* cubic trinickel silicide (Ni₃Si) [Pm-3m, no. 221], palladium diffusion by exchange with a vacancy, on Ni's site, paired with a vacancy of Ni, rich limits set by the pure elements or spontaneous vacancies, ignoring other compounds: RPBE on r2SCAN geometries (remark: the same calculation in r2SCAN missed its lab check; an upper bound; diffusion in real samples may be far faster) activation energy of diffusion with equilibrium vacancies, Ni-rich 2.30 eV, activation energy of diffusion with equilibrium vacancies, Si-rich 1.73 eV
* CH₃C(CH₃)NCHCHN/NiAl(100) (Al-terminated): RPBE//rev-vdW-DF2 (remark: the same calculation in rev-vdW-DF2 missed its lab check) energy of formation from CH₄(g), NH₃(g) and H₂(g) 5.45 eV
* reaction CoCp(CO)2* → Co(cyclo[CCHCHCHCH])(CO)2* + H* on Co/Si-terminated CoSi(100) precovered with 20.5 Co per nm², 1.56 nm² cell: RPBE//rev-vdW-DF2 (remark: may include the slab's own magnetism; it binds differently on the clean surface) ΔE_a,app (covered − clean), with gas-phase reference states 0.67 eV
* vitreous SrTiO₃, reaction Sr-O + NH3 → Sr-NH2 + H-O of one molecule with one Sr-O bond, at one 2.5 Å bond picked as typical, with the attacked Sr bonded to 8 O, and the leaving O to 1 Ti and 4 Sr at angles of 87°, 95°, 104° and 105° to the bond, with the molecule beside it, before it reacts: r2SCAN+rVV10 (remark: a learned potential made the glass; other bonds change too) net atomic charge on the attacked Sr (Bader) 1.60 e, net atomic charge of the leaving O from Bader analysis -1.31 e, AIM charge on the nitrogen atom from the reactant molecule -1.40 e, transferred-H Bader charge 0.44 e
* tin interstitial in amorphous SiBCN with 8% hydrogen, charge 0, mean over cells: r2SCAN+rVV10 on r2SCAN geometries (remark: not checked against measurements; the glass is a bond-switching model; the guest binds to a flaw of the glass in some cells; the glass settles at the lowest site, which raises the barrier; a lower path may be missing) migration barrier over 10 Å from the lowest-energy site 1.85 eV
* Br/ZrN(100) with 2.4 Br atoms nm⁻² adsorbed on the originally clean surface, reaction HBr(g) → Br(surface) + 1/2 H2(g), 0.84 nm² cell: RPBE//r2SCAN+rVV10 (remark: not checked against measurements) cumulative average reaction energy up to this coverage, starting from zero -1.98 eV
* polar Pca2₁ phase of ZrO₂ with 12.5 cat.% Sc and 6.25 cat.% Mo, stress-free, one quasi-random Zr26Sc4Mo2O64 cell, uniform polarization reversal with oxygen crossing the cation planes, through Pbcm: GGA-PBEsol (remark: not checked against measurements) ferroelectric switching energy barrier 143.1 meV per formula unit, energy of the polarization-reversed state with respect to the starting state, for a fixed dopant arrangement 0.2 meV per formula unit, P_s = ΔP/2 along the c axis 71.1 μC cm⁻²
* gaseous GeMeI2, name: diiodo(methyl)germanium: binary-encounter-Bethe (BEB) theory on Hartree-Fock orbitals with an ωB97M-V threshold (remark: this method missed its lab check) maximum total EI cross section 16.8 Å²
* dicobalt hexacarbonyl tert-butylacetylene adsorbed on hydroxylated bixbyite In2O3(111), with 3.4 bridging OH per nm², coverage 0.56 per nm², intact: rev-vdW-DF2//r2SCAN+rVV10 (remark: not checked against measurements; a bond of the surface opens) energy of adsorption, negative when adsorption is favorable -0.77 eV
* aqueous reaction NH2OH + H16OSi10 (SMILES O[SiH]1[SiH]2[SiH2][SiH]3[SiH2][SiH]([SiH2]2)[SiH2][SiH]1[SiH2]3) → H17NO2Si10 (SMILES NO[Si]1(O)[SiH]2[SiH2][SiH]3[SiH2][SiH]([SiH2]2)[SiH2][SiH]1[SiH2]3) + H2, undissociated molecules at 1 mol/L in pure water, no explicit solvent: ωB97M-V/C-PCM//B3LYP-D4 (remark: checked against only a few measurements) reaction free energy at 25 °C -70.2 kJ/mol
* H₂F₃⁻ attack on cluster-modeled low-k organosilicate (Si(OSiH₃)(CH₃)₂-OSiH₃) in water with Si-O bond rupture, 3 further explicit waters, etchant at 1 mol/L, associative path: ωB97M-V/C-PCM//B3LYP-D4 (remark: this method missed its lab check) ΔG of the reactant complex vs. separated reactants (25 °C) 43.7 kJ/mol, relative Gibbs free energy of TS1 (Si-F bond forming and 2 H transfers, 25 °C, separated reactants set to zero) 84.6 kJ/mol, ΔG_IM relative to the sum of the isolated reactants (adduct intermediate, T = 25 °C) 67.1 kJ/mol, ΔG(isolated reactants → transition state 2) for cleavage of the Si–O bond at 25 °C 70.6 kJ/mol, Gibbs free energy change from the separated reactants to the product complex at 25 °C 41.0 kJ/mol
* a-InGaZnO₄ (cooling rate 3 K/ps), metal with a share of the trapped electrons at interstitial H (charge -1; with two electrons trapped on metals): LAK ΔSCF on r2SCAN geometries (remark: not checked against measurements; a learned potential made the glass; some sites may ionize in a larger cell; most sites include a lasting rearrangement of the glass; most sites are probably less stable than at charge +1) Ga 2p binding energy shift scatter (1σ, 11 sites where the selected atom is Ga) 0.30 eV, Zn 2p binding energy shift scatter (1σ, 6 sites where the selected atom is Zn) 0.14 eV